DFT results

RPBE//rev-vdW-DF2 predicts that CCHCH2CHCCHCH2CO(a) → CCHCH2CHCCHCHCO(a) + H(a) on the Pt(111) facet has an E_a from the adsorbed reactant of 0.97 eV. RPBE//rev-vdW-DF2 predicts that the reaction HCOOH* → COOH* + H* on Rh(111) precovered with 9.9 F per nm² (1.01 nm² cell) (remark: the barrier may be too high, as the path starts above the reactants' lowest state) has an E_a from the adsorbed reactant of 1.29 eV and a reverse activation barrier from the separately adsorbed products of 0.78 eV. rev-vdW-DF2 gives the reaction Mo(N(CH3)2)4* → Mo(N(CH3)2)3* + N(CH3)2* on Si-terminated tetragonal MoSi2(112) precovered with 3.6 N(CH3)2 per nm² (slab area 1.65 × 10⁻¹⁴ cm² per cell) (remark: this method missed its lab check on clean surfaces' barriers) an E_a from the adsorbed reactant of 1.50 eV and an energy of the activated complex relative to the reactant in the gas phase of 0.77 eV. rev-vdW-DF2 predicts that the reaction IrCp(CO)2* → IrCp(CO)* + CO* on Ir(111) precovered with 5.6 NH per nm² (slab area 1.61 × 10⁻¹⁴ cm² per cell) (remark: this method missed its lab check on clean surfaces' barriers; the layer rearranges into a lower form than its reference; the layer has a lower arrangement that the search missed; counts from the reactant's rearranged layer; the top may be too high, as its layer is in a higher form than the reactant's; the search may have missed a lower arrangement of the layer) has an E_a from the adsorbed reactant of 0.60 eV. r2SCAN+rVV10//rev-vdW-DF2 gives the reaction CH3CH2I* → CH3CHI* + H* on Ru(0001) precovered with 1.3 COD per nm² (1.59 nm² cell, cod: 1,5-cyclooctadiene) (remark: the same calculation in rev-vdW-DF2 missed its lab check on clean surfaces' barriers; a lower path, on which other bonds change too, may exist; a reactant or product has no intact minimum; further bonds break past the saddle) an E_a from the adsorbed reactant of 0.88 eV. optB88-vdW//rev-vdW-DF2 predicts that the reaction PtCl2(CO)2* → PtCl2(CO)* + CO* on Si-terminated PtSi(011) (axes b < a < c) precovered with 3.8 N(CH3)2 per nm² (slab area 1.58 × 10⁻¹⁴ cm² per cell) (remark: the same calculation in rev-vdW-DF2 missed its lab check on clean surfaces' barriers; an adsorbed state may be short-lived; it may split as it lands; DFT didn't follow the whole path) has an E_a from the adsorbed reactant of 0.39 eV. RPBE//rev-vdW-DF2 predicts that the dissociation of adsorbed CH3C(CH2)NCCH3 into adsorbed CH3CNC(CH2)CH2 and H on the Co/Si-terminated CoSi2(110) surface (remark: the surface itself rearranges) has an E_a from the adsorbed reactant of 0.81 eV. RPBE//rev-vdW-DF2 predicts that the reaction Ti(N(CH3)2)2Cl2* → Ti(N(CH3)2)2Cl* + Cl* on Si-terminated C54-TiSi2(111) precovered with 13.9 H per nm² (1.36 nm² cell) (remark: the surface itself rearranges; may include a further rebuilding of the surface; the reactant is unbound in this method, so this means little) has an E_a from the adsorbed reactant of 1.36 eV. optB88-vdW//rev-vdW-DF2 predicts that SiHCl3* → SiHCl2* + Cl* on Br-precovered, Si-terminated tetragonal WSi2(112) (6.4 Br/nm²) (slab area 1.24 × 10⁻¹⁴ cm² per cell) (remark: the same calculation in rev-vdW-DF2 missed its lab check on clean surfaces' barriers; the surface itself rearranges; the layer has a lower arrangement that the search missed; the barrier may be too high, as the path starts above the reactants' lowest state; the layer rearranges into a higher form than its reference, and a lower one may exist) has an E_a from the adsorbed reactant of 2.05 eV. RPBE//rev-vdW-DF2 gives the cyclo[C(CH2)CHCCHCH]* → cyclo[C(CH2)CCCHCH]* + H* step on D0₂₃-ZrAl3(110) (Al termination) an E_a from the adsorbed reactant of 0.90 eV. optB88-vdW//rev-vdW-DF2 gives the reaction SiH2Cl2* → SiHCl2* + H* on Co/Si-terminated CoSi(100) precovered with 1.3 iPr-amd per nm² (1.56 nm² cell, iPr-amd: N,N'-diisopropylacetamidinate) (remark: the same calculation in rev-vdW-DF2 missed its lab check on clean surfaces' barriers; it may split as it lands) an E_a from the adsorbed reactant of 0.28 eV. rev-vdW-DF2 predicts that the elementary step SiHN(CH2CH(CH3)(O))(CH3)2* → SiN(CH2CH(CH3)(O))(CH3)2* + H* on the (111) surface of nickel (remark: this method missed its lab check) has an E_a from the adsorbed reactant of 0.30 eV. RPBE//rev-vdW-DF2 gives the elementary step Al(CH3CH(CH2)CH3)Cl* → CH3CH(CH2)CH3* + AlCl* on NiAl(100) (Al termination) (remark: the saddle has no imaginary mode on a rigid slab; the barrier may be too low, as DFT didn't follow the whole path) an E_a from the adsorbed reactant of 0.43 eV. rev-vdW-DF2 predicts that the reaction Mo(C6H6)2* → Mo(C6H6)* + C6H6* on Mo(110) precovered with 9.1 NH per nm² (1.75 nm² cell) (remark: this method missed its lab check on clean surfaces' barriers; the layer rearranges into a higher form than its reference, and a lower one may exist; the layer has a lower arrangement that the search missed; the barrier may be too high, as the path starts above the reactants' lowest state; the saddle has no imaginary mode on a rigid slab; DFT didn't follow the whole path) has an E_a from the adsorbed reactant of 0.99 eV. r2SCAN+rVV10//rev-vdW-DF2 predicts that the dissociation of adsorbed SiF3N(CH3)2 into adsorbed SiF2N(CH3)2 and F on the Si/Ti-terminated Ti5Si3(0001) surface (remark: the same calculation in rev-vdW-DF2 missed its lab check; run without spin, with rev-vdW-DF2's change with spin added; the program warned about an electronic state; the barrier may be too low, as DFT didn't follow the whole path) has an E_a from the adsorbed reactant of 0.18 eV and an energy of the activated complex relative to the reactant in the gas phase of -2.10 eV. RPBE//rev-vdW-DF2 gives the reaction Cu(P(CH3)3)(acac)* → Cu(acac)* + P(CH3)3* on Al-terminated θ-CuAl2(001) precovered with 5.5 CH3 per nm² (1.83 nm² cell, acac: acetylacetonate) (remark: the surface itself rearranges; the layer rearranges into a higher form than its reference, and a lower one may exist; it may split as it lands; the saddle has no imaginary mode on a rigid slab; further bonds break past the saddle; the reactant is unbound in this method, so this means little) an E_a from the adsorbed reactant of 2.05 eV. rev-vdW-DF2 gives the reaction Al(EtCp)Cl2* → AlCl2* + (EtCp)* on Al-terminated Ni2Al3(10-11) (remark: this method missed its lab check) an E_a from the adsorbed reactant of 0.46 eV and an energy of the activated complex relative to the reactant in the gas phase of -2.06 eV. optB88-vdW//rev-vdW-DF2 gives the reaction NiCp(NO)* → Ni(cyclo[CCHCHCHCH])(NO)* + H* on Ni-terminated δ-Ni2Si(100) (axes b < a < c) (remark: the same calculation in rev-vdW-DF2 missed its lab check; an adsorbate's ring lies on the surface, and has nearly left its metal) an E_a from the adsorbed reactant of 1.21 eV. RPBE//rev-vdW-DF2 predicts that splitting of Hf(NH2)Br3* into HfBr3* + NH2* on the mixed hafnium/nitrogen-terminated HfN(100) surface has an E_a from the adsorbed reactant of 1.51 eV. r2SCAN+rVV10//rev-vdW-DF2 predicts that SiH3Cl(ads) → SiH2Cl(ads) + H(ads) on Si-terminated NbSi2(10-12), CH3-precovered at 7.8 nm⁻² (slab area 1.53 × 10⁻¹⁴ cm² per cell) (remark: the same calculation in rev-vdW-DF2 missed its lab check on clean surfaces' barriers; the surface itself rearranges; the layer rearranges into a higher form than its reference, and a lower one may exist; may include a further rebuilding of the surface) has an E_a from the adsorbed reactant of 0.07 eV, a reverse activation barrier from the separately adsorbed products of 0.52 eV and a change in transition-state energy from the clean surface, with both energies relative to the gas of 0.63 eV. r2SCAN+rVV10//rev-vdW-DF2 predicts that the reaction TiBr* → Ti* + Br* on Al-terminated Al3Ti(110) precovered with 5.7 Al(CH3) per nm² (1.4 nm² cell) (remark: the same calculation in rev-vdW-DF2 missed its lab check on clean surfaces' barriers; the layer rearranges into a lower form than its reference; the layer has a lower arrangement that the search missed; the barrier may be too high, as the path starts above the reactants' lowest state; the saddle has no imaginary mode on a rigid slab; counts from the reactant's rearranged layer; the top may be too high, as its layer is in a higher form than the reactant's; the search may have missed a lower arrangement of the layer) has an E_a from the adsorbed reactant of 1.55 eV. rev-vdW-DF2 gives the reaction Mo(NH3)P(PF3)2* → Mo(NH3)(PF3)2* + P* on Mo/N-terminated β-Mo2N(001) (remark: this method missed its lab check; only an estimate, as no saddle converged) an E_a from the adsorbed reactant of 0.23 eV. r2SCAN+rVV10//rev-vdW-DF2 predicts that the reaction HCl* → Cl* + H* on Al/Rh-terminated RhAl(110) precovered with 7.9 P per nm² (slab area 1.01 × 10⁻¹⁴ cm² per cell) (remark: the same calculation in rev-vdW-DF2 missed its lab check on clean surfaces' barriers; the layer has a lower arrangement that the search missed; the surface itself rearranges; the search may have missed a lower arrangement of the layer) has an E_a from the adsorbed reactant of 0.03 eV and an energy of the activated complex relative to the reactant in the gas phase of -0.38 eV. optB88-vdW//rev-vdW-DF2 predicts that the reaction AlH3(N(CH3)3)* → AlH3* + N(CH3)3* on Al-terminated RuAl(100) precovered with 2.5 (EtCp) per nm² (slab area 1.61 × 10⁻¹⁴ cm² per cell) (remark: the same calculation in rev-vdW-DF2 missed its lab check on clean surfaces' barriers; the layer rearranges into a higher form than its reference, and a lower one may exist; the barrier may be too high, as the path starts above the reactants' lowest state; the search may have missed a lower arrangement of the layer; only an estimate, as no saddle converged) has an E_a from the adsorbed reactant of 0.61 eV. optB88-vdW//rev-vdW-DF2 predicts that the reaction Ni(acac)2* → Ni(CH3C(O)CHC(CH2)O)(acac)* + H* on Ni/Si-terminated NiSi(010) (axes b < a < c) (acac: acetylacetonate) (remark: the same calculation in rev-vdW-DF2 missed its lab check; the barrier may be far too high, as the path may not begin at the reactant's lowest pose) has an E_a from the adsorbed reactant of 1.02 eV and an energy of the activated complex relative to the reactant in the gas phase of -2.72 eV.